Computed values

With r²SCAN, we obtain for Li4CaCr3O12 (#82) a volume of 13.0 Å³/atom.